reaction CuCl* → Cu* + Cl* on Al/Cu-terminated θ-CuAl2(101) / RPBE//rev-vdW-DF2 (remark: this method puts whole depositions too far uphill) / ΔE<sub>r</sub> (each adsorbed species calculated separately): -0.19 eV
aluminum nitride, nitrogen-site vacancy adjacent to beryllium incorporated on the aluminum sublattice, net charge +2 e / r2SCAN / ⟨q<sub>Bader</sub>⟩ over 2 N atoms at 3.3 Å from the defect centre: -2.39 e / ⟨q<sub>Bader</sub>⟩ over 2 Al atoms at 3.5 Å from the defect centre: 2.40 e / ⟨q<sub>Bader</sub>⟩ over 2 Al atoms at 3.7 Å from the defect centre: 2.40 e / Q_N (Bader, single atom at r = 4.1 Å from the defect centre): -2.40 e / Q_N (Bader, single atom at r = 4.2 Å from the defect centre): -2.40 e / Q_N (Bader, single atom at r = 5.3 Å from the defect centre): -2.43 e
gaseous Ti(C6H6NO)2(OtBu)2 (C6H6NO has SMILES [O-]Cc1ccccn1), from the P21/c polymorph, 8 formula units per primitive cell / rev-vdW-DF2 / electric dipole moment: 6.30 D / average titanium–oxygen bond length: 1.882 Å / average titanium–nitrogen bond length: 2.294 Å
RuO<sub>3</sub>(OH)* + H* → RuO<sub>3</sub>* + H<sub>2</sub>O* step on the (110) surface of RuAl with mixed Al/Ru termination / rev-vdW-DF2 (remark: this method missed its lab check; the saddle is only one stage's, and another may be higher; DFT didn't follow the whole path) / transition-state energy relative to the separately adsorbed reactants: 1.34 eV
H-terminated Si(111), reaction GaCH3(g) + H* → GaH(CH3)* (insertion in a surface bond) at a surface Si atom, A = 1.15 nm² per surface cell / rev-vdW-DF2//r²SCAN+rVV10 (remark: not checked against measurements) / binding energy before reaction (negative if bound): -0.24 eV / reaction energy from separated reactants to product: -1.03 eV
amorphous 4:1:1 indium-gallium-zinc oxide, O atom (bonded to 3 In and 1 Ga; 2.57 Å from the defect) at interstitial H (charge -1; as H on metal; nearest metals Ga at 1.6 Å, In at 2.8 Å, In at 3.1 Å, In at 3.3 Å and Ga at 3.3 Å) / r2SCAN (remark: not checked against measurements; a learned potential made the glass; usually not the lowest form at this charge; without the cell's charged background, about 0.2 eV higher per unit of positive charge; with the core hole its sign may differ) / initial-state O 1s binding energy relative to the average for oxygen in the defect-free film: -0.35 eV / initial-state ΔBE(O 1s) vs. the same atom without the defect: -0.60 eV
zinc(II) oxide, arsenic incorporated on the oxygen sublattice, total spin moment of 0 μB in the +5 charge state and 1 μB in the +4 charge state, with a metastable structure in the +5 charge state / DD-r²SCAN (remark: it has rearranged away from the named sites; one charge is never the lowest (negative U); the same atoms are lower as another defect; an unsure charge correction; one vibration describes it poorly; such barriers missed their lab check, and real ones can be far lower) / classical activation energy for hole capture at charge +4, from the CC diagram: 0.43 eV
clean Cu(100), surface Cu atom (bonded to 8 Cu, and to N of the adsorbate; 0.1 Å above the adsorbate-free surface's top heavy atom; one of 4 alike) beside the adsorbed product of the step N2H4 → NH2* + NH2* (N2H4 dissociates at its N-N bond), surface concentration Γ = 0.99 nm⁻² / PBEsol ΔSCF on r²SCAN+rVV10 geometries (remark: the product may have lower forms) / Cu 2p3/2 binding energy (referenced to the Fermi level, calibrated to one measured line): 932.43 eV / Cu 2p3/2 relative binding energy (substrate line set to zero): -0.38 eV
palladium silicide in No. 189, tin incorporated on the silicon sublattice, most stable of the symmetry-inequivalent sites, chemical-potential limits from the pure elements or the onset of spontaneous vacancies, other compounds neglected / RPBE on r²SCAN geometries (remark: not checked against measurements) / solution energy of Sn under Pd-rich conditions, relative to bulk Sn: -1.56 eV / solution energy of Sn under Si-rich conditions, relative to bulk Sn: 0.42 eV
the aqueous cleavage of the Ge-O bond of Ge(OH)-OGeOH (a cluster model of GeO) by HF, 3 further explicit waters, etchant at 1 mol/L, associative path / ωB97M-V/SMD//B3LYP-D4 (remark: this method missed its lab check; rough, as its top isn't a saddle) / gas-phase electronic contribution to the activation free energy at 25 °C: -49.7 kJ/mol / continuum solvation contribution to the Gibbs energy of activation at 25 °C: 19.6 kJ/mol / vibrational zero-point term in the activation Gibbs energy at T = 25 °C: 4.0 kJ/mol / thermal enthalpy term in the activation free energy at 25 °C: -0.5 kJ/mol / −TΔS contribution to ΔG‡ at 25 °C: 53.4 kJ/mol
(101) surface of α-cristobalite SiO<sub>2</sub> with 4.9 Q³ silanols/nm², band of the Si-O stretch of OH bonded to Si (mixed with the bend of OH bonded to Si; motion of the slab's own bonds; 5 modes per cell) at the reacting site before the step Zn-O-H* + HfCl4 → Zn-O-HfCl3* + HCl (earlier: ZnMe2 binds at O-H and loses Me as CH4, then H2O replaces the grafted group's Me with OH, releasing CH4), in-plane cell area of 1.6 nm² / rev-vdW-DF2 / mean length of the bonds involved in the stretch: 1.638 Å
hafnium mononitride in No. 225, bismuth incorporated on the nitrogen sublattice / r2SCAN (remark: not checked against measurements) / E<sub>sol</sub>(Bi) vs. bulk Bi and N<sub>2</sub>: 12.46 eV
BHF(ads) → BH(ads) + F(ads) on the Ir(100) surface / optB88-vdW//rev-vdW-DF2 (remark: not checked against measurements) / ΔE<sub>r</sub> (each adsorbed species calculated separately): 0.03 eV
hydroxylated α-Al<sub>2</sub>O<sub>3</sub>(0001) surface with 15.3 nm⁻² of bridging OH, reaction O-H* + P(NMe2)3 → O-P(NMe2)2* + HNMe2 (first ligand exchange), in-plane supercell area of 1.37 nm² / r²SCAN+rVV10 / length of the newly formed P–O bond in the product: 1.62 Å
reaction TaCp(CO)2* → Ta(CO)2* + (Cp)* on N-terminated ε-TaN(10-11) / rev-vdW-DF2 (remark: this method missed its lab check; a pose with a barely broken bond is lower; a much lower path may exist) / barrier height from the adsorbed reactant to the transition state: 1.12 eV
amorphous Al2O3 between TaN(001) electrodes with 4.8 more O per nm², interstitial F (2.0 Å into the amorphous Al2O3 from the electrode's outer plane; nearest its centre are F at 0.0 Å, Al at 1.7 Å and Ta at 2.2 Å) in a stack / PBEsol on r²SCAN geometries (remark: atoms' shifts narrowly missed their lab check; one small model of the interface; the stack has a lower, rebuilt form) / initial-state contribution to the defect-induced O 1s binding-energy shift ΔE<sub>B</sub>, averaged over 2 atoms at a distance of 2.8 Å from the defect center: 0.10 eV / change in initial-state N 1s binding energy caused by the defect at one atom 2.9 Å from its centre: -0.03 eV / change in initial-state O 1s binding energy caused by the defect at one atom 3.0 Å from its centre: -0.11 eV / change in initial-state Al 2p binding energy caused by the defect at one atom 3.0 Å from its centre: 0.00 eV / change in initial-state Ta 4f binding energy caused by the defect at one atom 3.1 Å from its centre: -0.11 eV / change in initial-state O 1s binding energy caused by the defect at one atom 3.4 Å from its centre: 0.01 eV
reaction of adsorbed RhCl(CO)<sub>2</sub> with adsorbed Al to give adsorbed Rh(CO)<sub>2</sub> and adsorbed AlCl on Rh(111) pre-covered with 11.9 Al atoms per nm², in-plane cell area 1.01 nm² / harmonic transition-state theory on rev-vdW-DF2 (remark: this method missed its lab check on clean surfaces' barriers; a bond is so stretched that an adsorbate may be little more than its pieces; an adsorbed state may be short-lived; it may split as it lands; the surface itself rearranges; the layer rearranges into a higher form than its reference, and a lower one may exist; the search may have missed a lower arrangement of the layer; the barrier may be too low, as DFT didn't follow the whole path; no saddle, as the path falls straight to the products; may be too fast, as any rise to the separated fragments isn't counted) / log10 of the forward rate coefficient in s⁻¹ per surface site at 200 °C, for unit coverages of the reactants: 11.4 / log10 of the forward rate coefficient in s⁻¹ per surface site at 300 °C, for unit coverages of the reactants: 11.5 / log10 of the forward rate coefficient in s⁻¹ per surface site at 400 °C, for unit coverages of the reactants: 11.7
a-In-Zn-O (cation ratio In:Zn = 1:5), O atom (neighbours Zn at 1.90 Å (which has 3 O), Zn at 1.94 Å (4 O), Zn at 1.98 Å (4 O), Zn at 2.03 Å (4 O); 3.02 Å from the defect) at an O vacancy (charge 0; the missing O was bonded to 1 In and 3 Zn; nearest metals In at 2.1 Å, Zn at 2.2 Å, Zn at 2.5 Å, Zn at 2.7 Å and Zn at 3.1 Å) / r²SCAN with a full core hole (remark: such values missed their lab check; a learned potential made the glass; it may ionize in a larger cell) / O K-edge XANES onset shift (same atom, with defect minus without): -0.06 eV / ΔE<sub>centroid</sub> (O K-edge XAS, relative to the same atom without the defect): 0.14 eV
gallium(III) arsenide, tellurium incorporated on the arsenic sublattice adjacent to oxygen incorporated on the arsenic sublattice, charge +1, spin 1/2, about C1 symmetry, nucleus: As with 4 Ga at 2.42 to 2.46 Å, 2.46 Å from the atom with the most spin / DD-PBE0 on HSE06 geometries (remark: this charge is never the stable one; the isotropic part lacks core polarization) / isotropic hyperfine coupling to arsenic-75: 57.7 MHz / axial component T of the As-75 hyperfine tensor (A∥ = a<sub>iso</sub> + 2T): 15.3 MHz
amorphous Ga-Zn oxide (Ga:Zn = 5:1), Ga atom (neighbours O at 1.81, 1.83 and 1.85 Å; H at 1.67 Å; nearest metal Ga at 2.83 Å; 1.67 Å from the defect) at an O vacancy holding two H (charge +2; as one H on metal and a hydroxyl; the missing O was bonded to 3 Ga; nearest metals Ga at 1.8 Å, Ga at 1.8 Å, Ga at 2.5 Å, Ga at 3.3 Å and Ga at 3.4 Å) / LAK on r²SCAN geometries (remark: such values missed their lab check; a learned potential made the glass) / ⁷¹Ga C_Q: -15.6 MHz / η<sub>Q</sub>: 0.11
a-In-Ga-O (cation ratio In:Ga = 2:1), O atom (bonded to 3 In and 1 Ga; 2.92 Å from the defect) at interstitial H (charge -1; as H on metal; nearest metals In at 1.8 Å, Ga at 2.5 Å, Ga at 2.8 Å, Ga at 2.9 Å and Ga at 3.0 Å) / r2SCAN (remark: not checked against measurements; a learned potential made the glass; usually not the lowest form at this charge; includes a lasting rearrangement of the glass; without the cell's charged background, about 0.2 eV higher per unit of positive charge; with the core hole its sign may differ) / initial-state O 1s binding energy relative to the average for oxygen in the defect-free film: 0.40 eV / initial-state ΔBE(O 1s) vs. the same atom without the defect: 0.33 eV
gaseous ReOF4, name: tetrafluorooxorhenium / G0W0@ωB97X-D3(BJ)//ωB97X-D3(BJ) (remark: not checked against measurements) / binding energy of occupied level 7, counted from the highest, with levels of like energy grouped: 16.0 eV / binding energy of occupied level 8, counted from the highest, with levels of like energy grouped: 16.3 eV / binding energy of occupied level 9, counted from the highest, with levels of like energy grouped: 17.4 eV / binding energy of occupied level 10, counted from the highest, with levels of like energy grouped: 18.1 eV / binding energy of occupied level 11, counted from the highest, with levels of like energy grouped: 18.4 eV / binding energy of occupied level 12, counted from the highest, with levels of like energy grouped: 18.4 eV
Sb on Si's site near the interface of SiO2 on Si0.75Ge0.25(001) strained to Si, site in the amorphous SiO<sub>2</sub> film, 1.7 Å off interface 1, CN = 4 (O) / r2SCAN (remark: one site in one model; one charge is only metastable; includes a wider rearrangement of the stack; the same calculation in HSE06 missed its lab check) / energy of the +1/0 transition level relative to the valence-band edge of Si<sub>0.75</sub>Ge<sub>0.25</sub>: -0.22 eV
bare TiN(100), band of the Mo-O stretch of O bonded to Mo and Ti (mixed with the Ti-O stretch of O bonded to Mo and Ti; the lower in wavenumber of 2 such; one mode per cell) at the reacting site after the step MoO2Cl2 → MoO2Cl* + Cl*, 1.2 nm² cell / r²SCAN+rVV10 (remark: such values missed their lab check in r2SCAN+rVV10; the product may have lower forms) / ν̃_harm: 704 cm⁻¹
amorphous 3:2:1 indium-gallium-zinc oxide, O atom (neighbours In at 2.16 Å (which has 6 O), In at 2.16 Å (5 O), In at 2.18 Å (5 O), In at 2.24 Å (6 O)), quenched structure 7, no defects, broadening of 1 eV, energy axis shifted so the ZnO peak matches experiment / r²SCAN with half a core hole (remark: such values missed their lab check; a learned potential made the glass) / oxygen K-edge photoabsorption onset (defined by σ reaching 0.25 Mb): 531.79 eV / center of gravity of the O K-edge absorption from 528 to 548 eV: 538.12 eV / O K-edge XANES peak energy (peak 1 of 3): 533.5 eV / absorption peak position E<sub>peak</sub> at the O K edge (peak 2 of 3): 537.3 eV / O K-edge XANES peak position (peak 3 of 3): 538.6 eV
vanadium mononitride in No. 187, vacancy-assisted germanium migration, on the N sublattice, in a pair with one N vacancy / RPBE on r²SCAN geometries (remark: the same calculation in r2SCAN missed its lab check; a structure wasn't relaxed in its final electronic state) / activation energy for diffusion with a frozen-in vacancy concentration: 2.91 eV
otherwise adsorbate-free InSb(110) surface, reaction H* + H* → H2(g) (recombinative desorption) at two top atoms that face each other across a trough (In-H and Sb-H), A = 1.80 nm² per surface cell / r²SCAN+rVV10 / Bader charge on the reacting In atom in the transition state: 0.61 e / Bader charge on the reacting Sb atom in the transition state: -0.27 e
first transition state in the aqueous cleavage of the Si-O bond of Si(OH)3-OH by water (helped by acetic acid), 3 further explicit waters, etchant at 1 mol/L, associative path; at this point: Si-O forms and 2 H transfers / ωB97M-V/SMD//B3LYP-D4 / Wiberg index of the scissile Si–O bond to the leaving group: 0.53 / IAO charge on the central Si atom: 1.90 e / net atomic charge of the leaving O from IAO population analysis: -0.73 e / WBI of the forming Si–O bond: 0.46
Ti(0001) with a terrace F coverage of 3.4 nm⁻², etch step *TiF + *F → TiF2(g) (the Ti is an adatom, and takes F from the terrace), surface area of 1.19 nm² per cell / r²SCAN+rVV10 (remark: not checked against measurements; r2SCAN+rVV10's magnetism here may be an artefact; the open-shell product is less sure) / max_(i<j) (E<sub>j</sub> − E<sub>i</sub>) along the reaction path, including desorption: 4.30 eV
transition state of the gas-phase reaction CoCp2 + Si(OH)3(Si(OH)3) → Co(Si(OH)3)Cp + Si(OH)3(cyclo[CHCHCHCHCH]), doublet path, step 1 of 2; second reactant: a molecular model of an oxygen vacancy, which is an Si-Si bond; surface modeled: silica / ωB97X-D3(BJ) (remark: another of the model's groups binds in the highest saddle, which may lie too low) / net spin population (α − β) on the first reactant moiety: 0.93
rutile (titania), platinum incorporated on the titanium sublattice, charge +1, spin 1/2, about C1 symmetry, nucleus: O with 2 Ti at 1.94 to 2.02 Å and 1 Pt at 1.97 Å, 2.76 Å from the atom with the most spin / r²SCAN on HSE06 geometries / C<sub>Q</sub>(¹⁷O): -6.58 MHz / site spin magnetisation (Voronoi-cell integration): 0.032 electrons
monoclinic hafnia, hydrogen interstitial adjacent to niobium incorporated on the hafnium sublattice, total spin moment of 1 μB in the +1 charge state and 0 μB in the 0 charge state, with a metastable structure in the +1 charge state / HISS (remark: a lower electronic state was found; such values missed their lab check) / E(q = +1, R<sub>eq</sub> of q = 0) − E(q = +1, R<sub>eq</sub> of q = +1): 3.33 eV / E(q = 0, R<sub>eq</sub> of q = +1) − E(q = 0, R<sub>eq</sub> of q = 0): 2.28 eV